Q: What does RPBE on rescaled PBEsol geometries give for the Ru impurity on the (100) surface of cubic Cu (space group Fm-3m) (Ru line density of one atom per 7.6 Å of ledge, unreconstructed vicinal (9 -1 1) face with ledges along [011] and terraces 11.4 Å across) (remark: not checked against measurements; relaxed with another moment than this method's)?
A: The energy gain on moving from the preferred terrace site to the preferred step site (positive if more stable at the step) is 0.40 eV, the change in step energy per unit length on moving Ru from the terrace to the step is -52 meV/Å, the log10 of the step-to-terrace site occupancy ratio (most stable site of each, dilute Boltzmann estimate at 25 °C) is 6.8, the log10 of the step-to-terrace site occupancy ratio (most stable site of each, dilute Boltzmann estimate at 200 °C) is 4.3 and the log10 of the step-to-terrace site occupancy ratio (most stable site of each, dilute Boltzmann estimate at 400 °C) is 3.0.

Q: What does GGA-PBEsol give for the Sn impurity on the (110) surface of cubic Mo (space group Im-3m) (Sn line density of one atom per 8.1 Å of ledge, unreconstructed vicinal (5 4 -1) face with ledges along [1-11] and terraces 11.5 Å across) (remark: not checked against measurements)?
A: The energy gain on moving from the preferred terrace site to the preferred step site (positive if more stable at the step) is 0.22 eV, the change in step energy per unit length on moving Sn from the terrace to the step is -26 meV/Å, the log10 of the step-to-terrace site occupancy ratio (most stable site of each, dilute Boltzmann estimate at 25 °C) is 3.6, the log10 of the step-to-terrace site occupancy ratio (most stable site of each, dilute Boltzmann estimate at 200 °C) is 2.3 and the log10 of the step-to-terrace site occupancy ratio (most stable site of each, dilute Boltzmann estimate at 400 °C) is 1.6.

Task: estimate the RPBE on rescaled PBEsol geometries result for adsorbed atomic H on the (111) surface of Pt (space group Fm-3m) (unreconstructed, with the A step (close-packed, with a square microfacet), on the vicinal (557) surface with terraces 13.6 Å wide, one H per 8.3 Å of step) (remark: not checked against measurements; a single point with large forces left, so relaxing it would change the energy).
Answer: energy gain on moving from the preferred terrace site to the preferred step site (positive if more stable at the step) 0.16 eV, change in step energy per unit length on moving H from the terrace to the step -19 meV/Å, log10 of the step-to-terrace site occupancy ratio (most stable site of each, dilute Boltzmann estimate at 25 °C) 2.7, log10 of the step-to-terrace site occupancy ratio (most stable site of each, dilute Boltzmann estimate at 200 °C) 1.7 and log10 of the step-to-terrace site occupancy ratio (most stable site of each, dilute Boltzmann estimate at 400 °C) 1.2

Q: What does RPBE on rescaled PBEsol geometries give for the O adatom on the (111) surface of cubic Rh (space group Fm-3m) (close-packed B step (triangular riser) of the non-reconstructed (332) vicinal face, 12.3 Å terrace width, O line density 1 per 8.0 Å of step) (remark: not checked against measurements)?
A: The energy gain on moving from the preferred terrace site to the preferred step site (positive if more stable at the step) is 0.24 eV, the change in step energy per unit length on moving O from the terrace to the step is -29 meV/Å, the log10 of the step-to-terrace site occupancy ratio (most stable site of each, dilute Boltzmann estimate at 25 °C) is 4.0, the log10 of the step-to-terrace site occupancy ratio (most stable site of each, dilute Boltzmann estimate at 200 °C) is 2.5 and the log10 of the step-to-terrace site occupancy ratio (most stable site of each, dilute Boltzmann estimate at 400 °C) is 1.8.